Computed values

## wz-Al0.67Sc0.33N with a cation-site B concentration of 8.33%, (0001) film, -3% biaxial strain, one Al28Sc16B4N48 SQS
DFT (r2SCAN) results
remark: the same calculation in r2SCAN+rVV10 missed its lab check
optical dielectric constant normal to the c-axis: 5.09
ε∞ parallel to c: 5.27

## (Be, Sn)-codoped w-GaN with Be on 16.7% and Sn on 16.7% of cation sites, relaxed lattice parameters and positions (zero stress), one Ga32Be8Sn8N48 SQS, no configurational averaging
DFT-LDA results
remark: the same calculation in r2SCAN+rVV10 missed its lab check
optical dielectric constant normal to the c-axis: 6.15
ε∞ parallel to c: 6.38

## (Mg, Si)-codoped w-AlN with Mg on 8.33% and Si on 8.33% of cation sites, (0001) film, +2% biaxial strain, one Al40Mg4Si4N48 SQS
DFT (r2SCAN) results
remark: the same calculation in r2SCAN+rVV10 missed its lab check
optical dielectric constant normal to the c-axis: 4.26
ε∞ parallel to c: 4.42

## w-AlN with 6.25% Zr and 2.08% compensating vacancies on the cation sublattice, (0001) film, +3% biaxial strain, one Al44Zr3N48 SQS
DFT (PBEsol) results
remark: the same calculation in r2SCAN+rVV10 missed its lab check
optical dielectric constant normal to the c-axis: 4.92
ε∞ parallel to c: 5.18